ScInGa2O6 (P-3m1), +1% biaxial strain in the (0001) plane; PBEsol; energy difference ΔE with respect to the unstrained lattice: 1.897 meV atom⁻¹; average in-plane stress (σxx + σyy)/2 (tensile > 0): 2.750 GPa
8H-zinc sulfide, [0001] axis strained uniaxially by +1.5%; PBE; average transverse strain: -0.339 %
ZnAl2S4 (I-4); HSE06@PBE; calculated smallest direct gap: 4.329 eV
monoclinic Bi3Sb3Se4Te5 (Cm, #8); r2SCAN+rVV10; calculated smallest direct gap: 0.175 eV
hexagonal gallium nitride (P63/mmc, #194); rVV10; theoretical density: 4.347 g/cm3; mean distance to the closest neighbouring atom: 1.864 Å; cell parameter a: 3.228 Å; lattice constant c: 7.088 Å; mean Ga-site bond distance (CN = 3): 1.864 Å [experiment: GaN (P63mc): density 6.09 g/cm³ (298 K)]
monoclinic GeSi2N4 (Cc, #9), (001) in-plane biaxial strain of -2.25%, no out-of-plane cell relaxation; PBEsol (remark: doubtful); CBM effective mass: 0.71 m₀
rhombohedral LaYAl2O6 (R32, #155), (10-10) biaxial strain, ε = +1.5%; PBE (remark: doubtful: the cells may differ in a second way, such as a distortion that only some of them made, so their differences needn't come from the stated change); mean distance to the closest neighbouring atom: 2.008 Å; shortest La–neighbor distance in the first coordination shell: 2.399 Å; maximum first-shell bond length around lanthanum: 2.492 Å; (10-10) out-of-plane strain: -0.950 %
murashkoite (iron monophosphide), +1.12% shear deformation between [010] and [001]; PET-OMat-S (machine-learned potential); energy difference ΔE with respect to the unstrained lattice: 0.690 meV atom⁻¹; shearing stress (τ): 1.752 GPa
monoclinic Ga2GeSiO7 (Cm, #8); LDA (remark: doubtful); hole effective mass (harmonic mean over directions): 2.006 m₀
tetragonal AgIn4 (I4/mmm, #139); PET-OMat-S (machine-learned potential) (remark: doubtful: it relaxed to a cell whose proportions differ from the given one's by over 8%); formation energy from the elements: 0.00 eV atom⁻¹
cubic strontium titanate (Pm-3m, #221), [111] axis strained uniaxially by +1.5%; SevenNet-l3i5 (machine-learned potential); lowest Γ-point phonon frequency excluding acoustic modes (imaginary reported as negative): -150.9 1/cm
K3Cl2Br (P-6m2); HSE06@PBE; calculated E_gap: 5.43 eV
trigonal Hf3SSe5 (P3m1, #156); r2SCAN+rVV10; modulus of rigidity (Hill average): 25.25 GPa; Hill-averaged Young's modulus: 61.42 GPa; C11: 132.6 GPa; C12: 26.47 GPa; C13: 8.72 GPa
TaNb2C3 (P-6m2); r2SCAN; density of states N(E) averaged over approximately EF ± 0.4 eV: 0.407 states/eV per atom
orthorhombic HfTi3O8 (C222, #21); HSE03; calculated E_gap: 3.54 eV
Fe2Pt3Ni3 (P-4m2); LDA; net magnetization: 1.14 μ_B/atom